Relaxed structures from a DFT study of Cr on Si's site at the Frank partial of interstitial type in Si (Fd-3m)

They can include metastable forms and reference structures, such as a clean host or a free molecule. Learned potentials proposed many of the starting structures, and made any amorphous part.

The defect in the dipole's cell (CrSi623, charge +1, net moment 3.1 μB), relaxed in r2SCAN:
624
Lattice="20.0514 -20.3168 -0.0005 20.2121 20.3168 -0.0013 0 0 15.3992" pbc="T T T"
Si 25.355 -12.401 0.017
Si 25.369 -10.058 0.048
Si 18.649 -9.76 0.02
Si 14.121 -9.158 0.009
Si 20.899 -9.012 0.036
Si 14.142 -6.766 0.044
Si 27.846 2.889 0.041
Si 25.564 6.801 0.034
Si 18.8 9.017 0.034
Si 25.58 9.193 0
Si 21.047 9.771 0.014
Si 14.331 12.39 0.021
Si 27.656 -9.541 0.086
Si 27.653 -7.162 0.091
Si 20.928 -6.66 0.068
Si 29.929 -6.631 0.077
Si 23.208 -5.974 0.082
Si 16.378 -5.895 0.065
Si 29.928 -4.259 0.121
Si 23.259 -3.597 0.113
Si 16.396 -3.516 0.112
Si 25.546 -2.892 0.132
Si 11.806 -2.81 0.12
Si 18.677 -2.737 0.116
Si 21.052 2.751 0.112
Si 23.329 3.534 0.101
Si 16.46 3.599 0.129
Si 23.335 5.916 0.055
Si 16.5 5.974 0.09
Si 9.776 6.552 0.123
Si 18.779 6.666 0.069
Si 12.044 7.127 0.108
Si 12.039 9.509 0.087
Si 14.323 10.045 0.053
Si 25.471 -0.464 0.181
Si 18.735 -0.365 0.18
Si 21.017 0.378 0.174
Si 14.172 2.889 0.159
Si 9.758 4.155 0.172
Si 27.644 0.425 0.273
Si 14.185 0.47 0.272
Si 11.921 -0.296 0.425
Si 8.291 -1.336 1.476
Si 6.003 -1.134 1.604
Si 31.211 1.328 1.635
Si 5.946 1.128 1.664
Si 33.525 1.127 1.706
Si 22.066 18.351 1.745
Si 19.723 -19.147 1.771
Si 6.383 -4.76 1.845
Si 8.503 -3.631 1.843
Si 35.745 -1.939 1.807
Si 33.602 -1.133 1.77
Cr 29.323 -0.595 1.788
Si 3.834 1.956 1.751
Si 37.786 1.978 1.761
Si 22.121 16.01 1.842
Si 19.915 19.158 1.772
Si 24.113 -16.061 1.878
Si 17.551 -15.996 1.856
Si 19.748 -15.203 1.869
Si 26.439 -13.255 1.943
Si 13.071 -13.201 1.88
Si 19.751 -12.871 1.905
Si 15.259 -12.229 1.899
Si 21.987 -12.145 1.922
Si 15.275 -9.87 1.931
Si 10.812 -9.561 1.897
Si 17.506 -9.015 1.948
Si 10.861 -7.183 1.892
Si 33.315 -4.746 1.907
Si 35.605 -4.252 1.881
Si 31.145 3.666 1.853
Si 6.36 4.736 1.902
Si 33.284 4.784 1.854
Si 28.841 7.233 1.894
Si 22.197 9.033 1.941
Si 28.889 9.611 1.894
Si 24.422 9.898 1.922
Si 17.702 12.149 1.92
Si 24.429 12.254 1.888
Si 19.935 12.883 1.899
Si 13.244 13.242 1.949
Si 26.612 13.231 1.869
Si 19.927 15.214 1.862
Si 28.738 -10.451 2.018
Si 22.013 -9.808 1.957
Si 24.29 -9.184 1.975
Si 30.993 -7.516 2.019
Si 24.323 -6.82 2
Si 17.53 -6.652 1.985
Si 26.604 -6.204 2.013
Si 12.985 -6.025 1.972
Si 19.794 -5.878 1.998
Si 26.704 -3.799 2.021
Si 12.976 -3.59 2.034
Si 19.835 -3.514 2.035
Si 28.992 -3.145 2
Si 22.129 -2.786 2.044
Si 15.24 -2.735 2.044
Si 24.501 2.751 2.028
Si 19.897 3.528 2.034
Si 26.755 3.625 2.017
Si 19.923 5.892 1.996
Si 26.726 6.063 1.963
Si 13.111 6.198 2.038
Si 22.184 6.671 1.977
Si 15.391 6.819 2.012
Si 8.695 7.485 2.034
Si 15.41 9.182 1.98
Si 17.685 9.814 1.956
Si 10.957 10.423 2.017
Si 22.178 -0.41 2.107
Si 24.466 0.349 2.137
Si 17.59 0.421 2.111
Si 17.608 2.796 2.055
Si 10.794 3.151 2.132
Si 13.075 3.792 2.075
Si 15.319 -0.341 2.169
Si 10.878 0.714 2.426
Si 8.822 -0.068 3.339
Si 5.02 -1.921 3.551
Si 7.145 1.595 3.584
Si 34.615 1.941 3.592
Si 20.74 -18.342 3.699
Si 32.371 -1.58 3.694
Si 2.862 -1.157 3.659
Si 36.809 -1.143 3.697
Si 30.709 0.22 3.68
Si 2.828 1.157 3.676
Si 36.775 1.172 3.672
Si 18.899 18.353 3.699
Si 20.824 -16 3.788
Si 23.043 -15.264 3.806
Si 16.455 -15.226 3.783
Si 16.429 -12.902 3.819
Si 23.075 -12.95 3.844
Si 18.644 -12.095 3.833
Si 11.962 -10.212 3.825
Si 9.711 -6.532 3.807
Si 5.177 -4.211 3.76
Si 9.73 -4.142 3.791
Si 32.228 -3.895 3.835
Si 7.441 3.88 3.824
Si 29.984 4.226 3.816
Si 34.493 4.237 3.771
Si 29.995 6.605 3.817
Si 32.131 7.743 3.811
Si 25.582 9.193 3.849
Si 27.741 10.263 3.82
Si 21.049 12.112 3.826
Si 27.786 12.628 3.799
Si 23.26 12.926 3.809
Si 16.609 12.952 3.842
Si 23.22 15.247 3.771
Si 16.632 15.267 3.804
Si 18.847 16.009 3.782
Si 25.357 -12.396 3.868
Si 25.373 -10.052 3.899
Si 18.656 -9.752 3.869
Si 27.659 -9.529 3.938
Si 14.125 -9.154 3.859
Si 20.908 -9.002 3.885
Si 27.654 -7.146 3.942
Si 14.144 -6.763 3.894
Si 20.944 -6.648 3.917
Si 23.23 -5.961 3.928
Si 16.381 -5.893 3.913
Si 29.914 -4.176 3.946
Si 23.338 3.532 3.943
Si 23.338 5.914 3.903
Si 16.5 5.975 3.94
Si 18.779 6.666 3.918
Si 25.567 6.8 3.884
Si 18.8 9.018 3.883
Si 12.037 9.51 3.941
Si 21.047 9.771 3.863
Si 14.322 10.045 3.904
Si 14.331 12.389 3.872
Si 29.917 -6.573 3.957
Si 23.301 -3.579 3.953
Si 16.398 -3.514 3.96
Si 25.616 -2.896 3.951
Si 11.806 -2.81 3.969
Si 18.681 -2.736 3.963
Si 25.787 -0.481 3.99
Si 18.741 -0.365 4.025
Si 21.026 0.377 4.014
Si 21.059 2.75 3.958
Si 14.172 2.889 4.008
Si 27.96 2.884 3.963
Si 16.46 3.599 3.977
Si 9.757 4.156 4.023
Si 9.776 6.553 3.975
Si 12.043 7.129 3.959
Si 14.184 0.47 4.121
Si 28.205 0.384 4.177
Si 11.92 -0.296 4.275
Si 8.288 -1.336 5.326
Si 5.999 -1.134 5.454
Si 5.94 1.128 5.515
Si 33.736 1.149 5.538
Si 31.48 1.462 5.521
Si 19.722 -19.145 5.619
Si 35.803 -1.954 5.613
Si 33.686 -1.115 5.563
Si 3.828 1.955 5.603
Si 37.785 1.982 5.611
Si 22.065 18.353 5.593
Si 19.914 19.16 5.618
Si 24.112 -16.062 5.728
Si 17.55 -15.992 5.704
Si 19.748 -15.202 5.717
Si 13.094 -13.175 5.736
Si 10.813 -9.56 5.75
Si 10.861 -7.183 5.742
Si 6.382 -4.759 5.694
Si 35.617 -4.257 5.729
Si 8.503 -3.63 5.693
Si 31.204 3.748 5.735
Si 33.33 4.822 5.718
Si 28.889 9.615 5.748
Si 24.429 12.255 5.737
Si 19.935 12.883 5.747
Si 26.612 13.232 5.719
Si 19.927 15.215 5.71
Si 22.12 16.012 5.689
Si 26.44 -13.254 5.793
Si 19.752 -12.87 5.755
Si 15.276 -12.213 5.751
Si 21.988 -12.143 5.772
Si 15.284 -9.858 5.782
Si 22.015 -9.806 5.807
Si 24.292 -9.18 5.826
Si 17.513 -9.007 5.798
Si 17.536 -6.645 5.833
Si 12.986 -6.025 5.822
Si 19.802 -5.872 5.844
Si 33.322 -4.741 5.76
Si 6.358 4.737 5.752
Si 19.924 5.891 5.843
Si 26.727 6.07 5.813
Si 22.185 6.67 5.823
Si 28.841 7.239 5.751
Si 22.197 9.033 5.789
Si 15.411 9.182 5.829
Si 17.685 9.815 5.805
Si 24.423 9.897 5.771
Si 17.702 12.151 5.769
Si 13.247 13.248 5.795
Si 28.739 -10.448 5.868
Si 30.996 -7.506 5.868
Si 24.321 -6.815 5.854
Si 26.603 -6.202 5.873
Si 26.656 -3.791 5.899
Si 12.976 -3.591 5.883
Si 19.847 -3.508 5.877
Si 28.932 -3.144 5.935
Si 22.147 -2.781 5.879
Si 15.24 -2.735 5.891
Si 22.238 -0.406 5.904
Si 24.561 0.348 5.91
Si 17.609 2.795 5.902
Si 24.511 2.751 5.863
Si 19.899 3.527 5.878
Si 26.752 3.635 5.868
Si 13.074 3.792 5.924
Si 13.11 6.198 5.887
Si 15.391 6.819 5.862
Si 8.694 7.489 5.884
Si 10.956 10.431 5.867
Si 15.32 -0.342 6.016
Si 17.592 0.42 5.954
Si 10.792 3.15 5.982
Si 28.874 -0.691 6.288
Si 10.874 0.714 6.276
Si 8.817 -0.068 7.189
Si 30.879 0.091 7.292
Si 5.018 -1.92 7.401
Si 7.14 1.595 7.435
Si 32.541 -1.582 7.509
Si 2.859 -1.157 7.51
Si 36.808 -1.145 7.541
Si 2.821 1.157 7.528
Si 36.815 1.169 7.546
Si 34.672 1.951 7.484
Si 18.899 18.352 7.547
Si 20.732 -18.343 7.554
Si 20.821 -16.001 7.638
Si 16.47 -15.219 7.639
Si 5.176 -4.21 7.61
Si 9.729 -4.141 7.641
Si 34.516 4.244 7.635
Si 27.785 12.629 7.65
Si 23.219 15.25 7.619
Si 18.852 16.009 7.632
Si 23.04 -15.265 7.655
Si 23.075 -12.95 7.694
Si 16.435 -12.898 7.673
Si 25.356 -12.395 7.718
Si 18.648 -12.093 7.685
Si 11.961 -10.217 7.677
Si 25.374 -10.051 7.749
Si 18.655 -9.753 7.72
Si 14.124 -9.155 7.709
Si 20.904 -9.006 7.735
Si 14.144 -6.764 7.743
Si 9.71 -6.531 7.657
Si 32.25 -3.876 7.682
Si 7.44 3.879 7.673
Si 29.96 4.206 7.672
Si 23.339 5.911 7.748
Si 29.986 6.591 7.673
Si 25.565 6.802 7.733
Si 32.127 7.737 7.662
Si 18.8 9.017 7.731
Si 25.58 9.195 7.699
Si 21.046 9.772 7.71
Si 27.74 10.265 7.673
Si 21.049 12.113 7.675
Si 14.334 12.39 7.719
Si 23.258 12.929 7.656
Si 16.612 12.952 7.692
Si 16.638 15.267 7.657
Si 27.66 -9.526 7.788
Si 27.659 -7.143 7.797
Si 20.934 -6.654 7.768
Si 29.922 -6.563 7.805
Si 23.214 -5.968 7.781
Si 16.382 -5.893 7.762
Si 29.939 -4.163 7.84
Si 23.266 -3.591 7.812
Si 16.401 -3.514 7.806
Si 25.553 -2.885 7.83
Si 11.806 -2.811 7.818
Si 18.685 -2.735 7.805
Si 21.053 0.376 7.831
Si 21.059 2.749 7.801
Si 27.905 2.847 7.809
Si 23.337 3.526 7.784
Si 16.459 3.598 7.823
Si 16.5 5.973 7.787
Si 9.776 6.553 7.824
Si 18.778 6.666 7.764
Si 12.042 7.131 7.808
Si 12.038 9.512 7.789
Si 14.322 10.046 7.752
Si 25.557 -0.46 7.934
Si 18.758 -0.365 7.855
Si 14.172 2.887 7.855
Si 9.756 4.156 7.872
Si 14.183 0.468 7.967
Si 11.919 -0.298 8.122
Si 27.803 0.322 8.111
Si 8.284 -1.336 9.176
Si 5.995 -1.134 9.306
Si 31.381 1.364 9.269
Si 33.733 -1.109 9.433
Si 5.936 1.127 9.367
Si 33.665 1.153 9.372
Si 22.062 18.352 9.445
Si 19.728 -19.147 9.486
Si 6.381 -4.757 9.545
Si 8.502 -3.63 9.543
Si 35.836 -1.951 9.481
Si 3.822 1.953 9.456
Si 37.794 1.979 9.489
Si 22.123 16.011 9.541
Si 19.91 19.158 9.472
Si 24.11 -16.064 9.578
Si 17.555 -15.994 9.56
Si 19.75 -15.203 9.57
Si 26.439 -13.255 9.641
Si 13.084 -13.195 9.584
Si 19.752 -12.872 9.607
Si 15.267 -12.224 9.601
Si 21.987 -12.145 9.622
Si 15.278 -9.867 9.632
Si 10.812 -9.562 9.6
Si 17.507 -9.014 9.648
Si 10.861 -7.184 9.592
Si 33.327 -4.742 9.605
Si 35.621 -4.253 9.58
Si 31.19 3.67 9.564
Si 6.356 4.736 9.601
Si 33.308 4.795 9.565
Si 28.836 7.234 9.603
Si 22.195 9.034 9.636
Si 28.887 9.612 9.599
Si 24.417 9.905 9.616
Si 17.705 12.149 9.618
Si 24.426 12.26 9.585
Si 19.937 12.883 9.598
Si 13.251 13.248 9.643
Si 26.61 13.235 9.569
Si 19.93 15.215 9.561
Si 28.74 -10.449 9.716
Si 22.012 -9.809 9.657
Si 24.288 -9.185 9.676
Si 31 -7.503 9.717
Si 24.312 -6.821 9.704
Si 17.527 -6.652 9.684
Si 26.592 -6.207 9.723
Si 12.986 -6.026 9.671
Si 19.79 -5.88 9.696
Si 12.977 -3.591 9.732
Si 19.826 -3.516 9.731
Si 22.114 -2.787 9.738
Si 15.242 -2.736 9.739
Si 17.606 2.795 9.748
Si 24.475 2.754 9.725
Si 19.893 3.526 9.722
Si 26.729 3.626 9.717
Si 19.921 5.891 9.69
Si 26.718 6.065 9.662
Si 13.113 6.194 9.733
Si 22.18 6.67 9.668
Si 15.393 6.817 9.71
Si 8.693 7.488 9.733
Si 15.413 9.18 9.676
Si 17.687 9.813 9.654
Si 10.956 10.433 9.714
Si 26.63 -3.798 9.75
Si 28.907 -3.159 9.801
Si 22.141 -0.41 9.788
Si 17.596 0.419 9.79
Si 24.403 0.356 9.822
Si 10.794 3.149 9.83
Si 13.076 3.789 9.771
Si 15.323 -0.342 9.857
Si 28.824 -0.717 10.094
Si 10.879 0.712 10.124
Si 8.822 -0.068 11.037
Si 30.831 0.069 11.115
Si 5.011 -1.921 11.255
Si 32.512 -1.592 11.338
Si 7.146 1.594 11.281
Si 34.599 1.935 11.336
Si 20.731 -18.346 11.419
Si 2.85 -1.159 11.366
Si 36.821 -1.144 11.409
Si 2.821 1.155 11.387
Si 36.763 1.17 11.399
Si 18.908 18.354 11.41
Si 20.822 -16.003 11.492
Si 23.041 -15.266 11.506
Si 16.459 -15.229 11.49
Si 23.074 -12.952 11.544
Si 16.427 -12.906 11.523
Si 18.641 -12.099 11.534
Si 11.959 -10.223 11.525
Si 9.711 -6.53 11.506
Si 5.176 -4.21 11.462
Si 9.731 -4.141 11.49
Si 32.244 -3.886 11.525
Si 7.441 3.879 11.521
Si 29.96 4.175 11.503
Si 34.5 4.232 11.485
Si 29.989 6.569 11.514
Si 32.123 7.729 11.509
Si 25.575 9.204 11.543
Si 27.737 10.268 11.52
Si 21.048 12.112 11.527
Si 27.785 12.631 11.499
Si 23.258 12.927 11.51
Si 16.615 12.95 11.541
Si 23.219 15.249 11.473
Si 16.641 15.265 11.505
Si 18.854 16.01 11.483
Si 25.355 -12.398 11.567
Si 25.371 -10.054 11.598
Si 18.65 -9.758 11.57
Si 27.658 -9.531 11.636
Si 14.12 -9.159 11.559
Si 20.899 -9.011 11.585
Si 27.653 -7.148 11.645
Si 14.141 -6.768 11.594
Si 20.926 -6.66 11.618
Si 23.205 -5.975 11.631
Si 16.376 -5.897 11.613
Si 27.888 2.838 11.649
Si 23.308 3.54 11.636
Si 23.326 5.921 11.598
Si 16.501 5.973 11.638
Si 18.78 6.664 11.616
Si 25.551 6.817 11.571
Si 18.8 9.017 11.582
Si 12.042 9.502 11.63
Si 21.047 9.77 11.562
Si 14.325 10.041 11.599
Si 14.339 12.384 11.564
Si 29.919 -6.573 11.654
Si 29.93 -4.173 11.695
Si 23.248 -3.598 11.662
Si 16.392 -3.517 11.659
Si 25.532 -2.893 11.681
Si 11.808 -2.811 11.668
Si 18.671 -2.739 11.661
Si 18.714 -0.367 11.716
Si 20.983 0.379 11.7
Si 21.037 2.752 11.653
Si 14.174 2.888 11.706
Si 16.462 3.597 11.675
Si 9.757 4.154 11.721
Si 9.777 6.55 11.671
Si 12.045 7.124 11.653
Si 25.514 -0.469 11.777
Si 14.192 0.469 11.816
Si 27.769 0.305 11.918
Si 11.925 -0.297 11.971
Si 8.289 -1.337 13.023
Si 31.287 1.32 13.147
Si 6.001 -1.135 13.153
Si 5.947 1.127 13.215
Si 33.59 1.138 13.238
Si 19.7 -19.148 13.34
Si 35.81 -1.951 13.33
Si 33.696 -1.123 13.276
Si 3.836 1.954 13.303
Si 37.755 1.973 13.342
Si 22.055 18.353 13.306
Si 19.9 19.158 13.34
Si 24.112 -16.062 13.427
Si 17.547 -15.999 13.411
Si 19.744 -15.207 13.42
Si 13.076 -13.205 13.433
Si 15.26 -12.23 13.45
Si 10.811 -9.562 13.446
Si 10.86 -7.184 13.441
Si 6.382 -4.758 13.395
Si 33.331 -4.755 13.445
Si 35.62 -4.256 13.426
Si 8.504 -3.63 13.392
Si 31.171 3.646 13.413
Si 33.294 4.782 13.414
Si 28.835 7.232 13.439
Si 28.887 9.61 13.442
Si 24.428 12.255 13.438
Si 19.935 12.883 13.45
Si 26.611 13.233 13.419
Si 19.927 15.215 13.414
Si 22.12 16.011 13.393
Si 26.439 -13.256 13.491
Si 19.747 -12.875 13.456
Si 21.983 -12.149 13.472
Si 15.275 -9.872 13.481
Si 22.008 -9.813 13.507
Si 24.284 -9.191 13.525
Si 17.504 -9.017 13.498
Si 31.006 -7.536 13.549
Si 17.524 -6.655 13.534
Si 12.985 -6.027 13.522
Si 19.787 -5.883 13.547
Si 26.696 3.665 13.528
Si 6.359 4.735 13.45
Si 19.921 5.892 13.545
Si 26.705 6.088 13.493
Si 22.181 6.671 13.526
Si 22.196 9.034 13.491
Si 15.412 9.181 13.528
Si 17.686 9.814 13.506
Si 24.421 9.898 13.471
Si 17.702 12.15 13.472
Si 13.253 13.236 13.486
Si 28.739 -10.455 13.563
Si 24.306 -6.828 13.553
Si 26.587 -6.219 13.572
Si 26.615 -3.812 13.596
Si 12.976 -3.591 13.584
Si 19.822 -3.519 13.583
Si 22.109 -2.79 13.592
Si 15.239 -2.736 13.593
Si 22.11 -0.412 13.629
Si 24.357 0.359 13.65
Si 17.606 2.796 13.605
Si 24.457 2.76 13.563
Si 19.894 3.528 13.583
Si 13.076 3.79 13.622
Si 13.112 6.196 13.585
Si 15.393 6.818 13.561
Si 8.694 7.484 13.581
Si 10.961 10.409 13.554
Si 28.893 -3.188 13.655
Si 15.318 -0.341 13.718
Si 17.588 0.42 13.66
Si 10.795 3.149 13.68
Si 28.73 -0.739 13.933
Si 10.881 0.713 13.973
Si 8.824 -0.07 14.886
Si 30.763 -0.039 15.008
Si 5.022 -1.921 15.101
Si 7.15 1.594 15.133
Si 32.499 -1.638 15.194
Si 2.865 -1.157 15.212
Si 2.83 1.156 15.227
Si 34.545 1.92 15.199
Si 20.741 -18.344 15.252
Si 20.823 -16.001 15.339
Si 16.451 -15.234 15.338
Si 5.177 -4.211 15.311
Si 9.73 -4.142 15.34
Si 36.77 -1.149 15.275
Si 36.722 1.166 15.257
Si 29.937 4.19 15.336
Si 34.49 4.223 15.332
Si 27.786 12.627 15.348
Si 23.22 15.247 15.322
Si 18.846 16.01 15.335
Si 18.871 18.355 15.269
Si 23.042 -15.266 15.355
Si 23.073 -12.952 15.393
Si 16.422 -12.91 15.371
Si 18.637 -12.102 15.384
Si 11.958 -10.219 15.373
Si 9.71 -6.531 15.356
Si 32.234 -3.932 15.363
Si 7.442 3.88 15.372
Si 29.983 6.581 15.357
Si 32.119 7.733 15.355
Si 27.74 10.263 15.369
Si 21.049 12.113 15.377
Si 23.26 12.926 15.359
Si 16.608 12.953 15.395
Si 16.632 15.27 15.359
